Calculated properties

crystal; space group; system; functional; remark; result; experiment
W3TeSe5; Cmc21; (001) surface; r2SCAN+rVV10; -; surface energy per unit area 0.19 J/m^2; -
wurtzite BeTe; -; -; hybrid DFT (HSE06); -; ΔH_f -0.49 eV atom⁻¹; -
Pt8Ag14F; P3m1, No. 156; -; DFT (r2SCAN); -; "mass density 13.97 g/cc; ΔE vs. competing phases 14 meV/atom; cohesive energy of the solid 3.92 eV atom⁻¹; D(E_F) 0.34 per eV per atom"; -
AlSbO4; Pna21, No. 33; gap: G0W0, wavelength: 589, thickness: 500; r2SCAN+rVV10 with independent particles and G0W0's gap, at long wavelengths; -; "n(0) (IPA) 1.84; Δn(ω→0) in the IPA 0.055"; -
K3TeF; Pm-3m; -; G0W0@r2SCAN; -; computed E_g^G₀W₀ 4.70 eV; -
grossular garnet Ca3Al2Si3O12; -; -; DFT (r2SCAN); -; "mass density 3.60 g/cc; ΔE vs. competing phases -28 meV/atom; cohesive energy of the solid 6.39 eV atom⁻¹"; density = 3.597 g/cm³ (grossular)
InGaAs2; F-43m; -; hybrid DFT (HSE06); -; "computed direct band gap 0.50 eV; computed fundamental gap including spin–orbit effects 0.37 eV"; "Ga0.5In0.5As (alloy): band gap = 0.8 eV (polycrystal, 100 K, direct, n = 5e16 to 2.5e18 cm-3, photoconductivity); Ga0.5In0.5As (alloy, F-43m): band gap = 0.75 eV"
Cd2Zn2PSeSBr; P2221; -; DFT (r2SCAN); -; "mass density 4.80 g/cc; ΔE vs. competing phases 47 meV/atom"; -
Ag2CdGeSe4; P-42m, No. 111; -; r2SCAN+rVV10; -; bulk modulus K 54 GPa; -
Sr3Ni2O6; R-3c, No. 167; -; DFT (r2SCAN); the magnetic order is undecided; "maximum local magnetic moment 1.63 μB; volume magnetization μ_0M 0.17 T; energy of the lowest non-ferromagnetic order relative to the ferromagnetic state -1 meV per magnetic atom"; -
BaPd; P63/mmc; -; DFT (r2SCAN); -; magnetic moment 0.00 μ_B/atom; -
Ag2HgSiO4; Fmm2, No. 42; -; DFT (r2SCAN); -; ΔH_f -1.22 eV atom⁻¹; -
Yb2Pa2O7; Fd-3m, No. 227; -; DFT (r2SCAN); the magnetic order is undecided; "maximum local magnetic moment 0.52 μB; volume magnetization μ_0M 0.15 T; absolute DOS spin polarization at E_F 100 %; energy of the lowest non-ferromagnetic order relative to the ferromagnetic state 2 meV per magnetic atom"; -
CuIrO2; P63/mmc, No. 194; -; r2SCAN+U; -; bulk modulus K 192 GPa; -
Ta4W2Re2O23; R32, No. 155; (0001) slab; r2SCAN+rVV10; -; valence band maximum below the vacuum level 9.20 eV; -
CuHgAlSe3; C2221, No. 20; -; r2SCAN+rVV10; -; "shear modulus G 22 GPa; elastic modulus 58 GPa"; -
Sr18Zn35Si3P34; P3m1, No. 156; -; LAK; -; V/N 21.3 Å^3/atom; -
K4SnO; F-43m; (110) surface; DFT (r2SCAN); -; surface energy per unit area 0.16 J/m^2; -
Pd2Cd5; Ibam, No. 72; -; DFT (r2SCAN); -; magnetic moment 0.00 μ_B/atom; -
Sc4Ti3N5; P63/mmc, No. 194; -; DFT (r2SCAN); -; "mass density 4.46 g/cc; ΔE vs. competing phases 66 meV/atom; cohesive energy of the solid 6.27 eV atom⁻¹; D(E_F) 0.26 per eV per atom"; -
PbTiO4; Pca21, No. 29; (100) slab; HSE06, as a correction to r2SCAN+rVV10; -; "HSE06 ionization potential 8.32 eV; electron affinity (EA) from the HSE06 hybrid functional 5.82 eV"; -
MnSn2; I4/mcm, No. 140; (110) slab, slab: large; RPBE; -; hydrogen adsorption energy calculated with the RPBE functional -0.20 eV; -
10H-ZnS; P63mc; -; hybrid DFT (HSE06); -; "computed direct band gap 3.29 eV; mass density 4.05 g/cc; ΔE vs. competing phases -604 meV/atom"; "ZnS (sphalerite, F-43m): band gap = 3.8 eV (p-type); ZnS (wurtzite, P63mc): density = 4.1 g/cm³ (synthetic)"
Mo16Ru19Ir18Zn27; Amm2, No. 38; -; DFT (r2SCAN); -; computed VBM–CBM gap 0.00 eV; -
CsSc2ThTe2; P4/mmm, No. 123; (001) slab; DFT (r2SCAN); -; surface energy per unit area 0.20 J/m^2; -
Sc4HfN5; I4/mmm, No. 139; (001) slab; DFT (r2SCAN); -; work function φ 2.51 eV; -
In3Bi; I-42d, No. 122; -; r2SCAN+rVV10; -; "mass density 8.09 g/cc; ΔE vs. competing phases 44 meV/atom; cohesive energy of the solid 2.58 eV atom⁻¹; D(E_F) 0.49 per eV per atom"; -
GdZr6NbO16; P1, No. 1; -; DFT (r2SCAN); -; "ΔE vs. competing phases 34 meV/atom; cohesive energy of the solid 7.38 eV atom⁻¹"; -
LaTh2Ni; Pnma; -; r2SCAN+rVV10; -; ΔH_f -0.16 eV atom⁻¹; -
Ti3Mo2Tc2; R-3m; (10-17) surface; DFT (r2SCAN); -; surface energy per unit area 2.72 J/m^2; -
SrLa4O7; C2/m, No. 12; (10-1) slab; DFT (r2SCAN); -; surface energy per unit area 0.79 J/m^2; -
YAG (Y3Al5O12); -; -; SCAN; -; magnetic moment 0.00 μ_B/atom; -